With DFT-r2SCAN, we obtain for Ir$_{5}$Ti$_{4}$W [P4/mmm, No. 123] a mean net atomic charge of Ti from Bader analysis of 1.52 e, a mean net atomic charge of W from Bader analysis of 0.96 e and a mean net atomic charge of Ir from Bader analysis of -1.41 e.

With r2SCAN+rVV10, we obtain for C$_{12}$H$_{16}$FNO$_{4}$ [P$\bar{1}$, No. 2] a mean net atomic charge of C from Bader analysis of 0.39 e, a mean net atomic charge of H from Bader analysis of 0.12 e, a mean net atomic charge of O from Bader analysis of -1.21 e, a mean net atomic charge of N from Bader analysis of -1.15 e and a mean net atomic charge of F from Bader analysis of -0.70 e.

Calculations on Ag$_{2}$Cl$_{6}$Mn [P2$_{1}$/c, No. 14] with r2SCAN+U yield a mean net atomic charge of Ag from Bader analysis of 0.78 e, a mean net atomic charge of Mn from Bader analysis of 1.60 e and a mean net atomic charge of Cl from Bader analysis of -0.53 e.

With DFT-r2SCAN, we obtain for Al$_{4}$FeHf [Pmma, No. 51] a mean net atomic charge of Hf from Bader analysis of 1.27 e, a mean net atomic charge of Fe from Bader analysis of -4.59 e and a mean net atomic charge of Al from Bader analysis of 0.83 e.

Calculations on Ca$_{2}$O$_{8}$Ti$_{3}$ [P6$_{3}$mc, No. 186] with DFT-r2SCAN yield a mean net atomic charge of Ca from Bader analysis of 1.60 e, a mean net atomic charge of Ti from Bader analysis of 2.33 e and a mean net atomic charge of O from Bader analysis of -1.27 e.

Calculations on AlFe$_{2}$Si [P4/mmm, No. 123] with DFT-r2SCAN yield a mean net atomic charge of Fe from Bader analysis of -1.13 e, a mean net atomic charge of Al from Bader analysis of 2.21 e and a mean net atomic charge of Si from Bader analysis of 0.05 e.

Calculations on C16H12CdO5 [P2/c] with r2SCAN+rVV10 yield a mean net atomic charge of Cd from Bader analysis of 1.42 e, a mean net atomic charge of H from Bader analysis of 0.16 e, a mean net atomic charge of C from Bader analysis of 0.18 e and a mean net atomic charge of O from Bader analysis of -1.26 e.

With DFT-r2SCAN, we obtain for AlO$_{6}$Y$_{3}$ [R$\bar{3}$, No. 148] a mean net atomic charge of Y from Bader analysis of 2.20 e, a mean net atomic charge of Al from Bader analysis of 2.59 e and a mean net atomic charge of O from Bader analysis of -1.53 e.

Calculations on AuCa$_{4}$In$_{3}$ [P4/mmm, No. 123] with DFT-r2SCAN yield a mean net atomic charge of Ca from Bader analysis of 1.33 e, a mean net atomic charge of Au from Bader analysis of -1.55 e and a mean net atomic charge of In from Bader analysis of -1.25 e.

Calculations on NiSe$_{4}$Sn [Imma, No. 74] with DFT-r2SCAN yield a mean net atomic charge of Ni from Bader analysis of 0.56 e, a mean net atomic charge of Sn from Bader analysis of 1.35 e and a mean net atomic charge of Se from Bader analysis of -0.48 e.

Calculations on Ca$_{2}$NiPtSn$_{4}$ [Amm2, No. 38] with DFT-r2SCAN yield a mean net atomic charge of Ca from Bader analysis of 1.37 e, a mean net atomic charge of Ni from Bader analysis of -0.65 e, a mean net atomic charge of Pt from Bader analysis of -1.50 e and a mean net atomic charge of Sn from Bader analysis of -0.15 e.

Calculations on double perovskite lanthanum zinc titanate with DFT-r2SCAN yield a mean net atomic charge of La from Bader analysis of 2.16 e, a mean net atomic charge of Zn from Bader analysis of 1.36 e, a mean net atomic charge of Ti from Bader analysis of 2.31 e and a mean net atomic charge of O from Bader analysis of -1.33 e.

With r2SCAN+U, we obtain for CrMgO$_{5}$Si [C2/c, No. 15] a mean net atomic charge of Mg from Bader analysis of 1.79 e, a mean net atomic charge of Cr from Bader analysis of 2.14 e, a mean net atomic charge of Si from Bader analysis of 3.31 e and a mean net atomic charge of O from Bader analysis of -1.45 e.

With DFT-r2SCAN, we obtain for SrZn$_{2}$ [Imma, No. 74] a mean net atomic charge of Sr from Bader analysis of 1.30 e and a mean net atomic charge of Zn from Bader analysis of -0.65 e.

With DFT-r2SCAN, we obtain for Ag$_{2}$LaO$_{4}$ [I4$_{1}$/a, No. 88] a mean net atomic charge of Ag from Bader analysis of 1.02 e, a mean net atomic charge of La from Bader analysis of 2.21 e and a mean net atomic charge of O from Bader analysis of -1.06 e.

With r2SCAN+rVV10, we obtain for CI$_{5}$Sc$_{3}$ [P$\bar{1}$, No. 2] a mean net atomic charge of Sc from Bader analysis of 1.64 e, a mean net atomic charge of C from Bader analysis of -1.54 e and a mean net atomic charge of I from Bader analysis of -0.68 e.

With DFT-r2SCAN, we obtain for Fe$_{12}$La$_{2}$P$_{7}$ [Pm, No. 6] a mean net atomic charge of La from Bader analysis of 1.42 e, a mean net atomic charge of Fe from Bader analysis of 0.42 e and a mean net atomic charge of P from Bader analysis of -1.13 e.

With DFT-r2SCAN, we obtain for Cu$_{5}$MgPd$_{6}$ [Immm, No. 71] a mean net atomic charge of Mg from Bader analysis of 1.60 e, a mean net atomic charge of Pd from Bader analysis of -0.44 e and a mean net atomic charge of Cu from Bader analysis of 0.21 e.

With r2SCAN+rVV10, we obtain for AgAu2GeTe4 [I-42m] a mean net atomic charge of Ag from Bader analysis of 0.12 e, a mean net atomic charge of Au from Bader analysis of -0.27 e, a mean net atomic charge of Ge from Bader analysis of 0.40 e and a mean net atomic charge of Te from Bader analysis of 0.00 e.

With DFT-r2SCAN, we obtain for Rb6PoO6 [R-3] a mean net atomic charge of Rb from Bader analysis of 0.81 e, a mean net atomic charge of Po from Bader analysis of 2.84 e and a mean net atomic charge of O from Bader analysis of -1.29 e.

Calculations on Al$_{2}$NiSi [Pnma, No. 62] with DFT-r2SCAN yield a mean net atomic charge of Ni from Bader analysis of -2.62 e, a mean net atomic charge of Al from Bader analysis of 1.82 e and a mean net atomic charge of Si from Bader analysis of -1.01 e.

With r2SCAN+rVV10, we obtain for GeI$_{6}$Th [P$\bar{3}$1m, No. 162] a mean net atomic charge of Th from Bader analysis of 2.23 e, a mean net atomic charge of Ge from Bader analysis of 0.71 e and a mean net atomic charge of I from Bader analysis of -0.49 e.

Calculations on Br$_{3}$ClGe$_{2}$ [C2/m, No. 12] with r2SCAN+rVV10 yield a mean net atomic charge of Ge from Bader analysis of 1.04 e, a mean net atomic charge of Br from Bader analysis of -0.49 e and a mean net atomic charge of Cl from Bader analysis of -0.59 e.

With DFT-r2SCAN, we obtain for SrPt6P2 [Pa-3] a mean net atomic charge of Sr from Bader analysis of 1.48 e, a mean net atomic charge of Pt from Bader analysis of -0.33 e and a mean net atomic charge of P from Bader analysis of 0.24 e.